Simulation summary

According to DFT (PBEsol), Lu2Ni2Al (No. 71) (remark: not checked against measurements) has an aa component of the squared intraband plasma frequency, (ħω_p,aa)² of 29.5 eV², a squared Drude plasma frequency (ħω_p)² along b of 8.11 eV² and a c-axis Drude plasma energy squared of 15.6 eV².

At the RPBE level, CaAg2 (No. 74) (remark: not checked against measurements) shows an aa component of the squared intraband plasma frequency, (ħω_p,aa)² of 32.1 eV², a squared Drude plasma frequency (ħω_p)² along b of 20.6 eV² and a c-axis Drude plasma energy squared of 24.6 eV².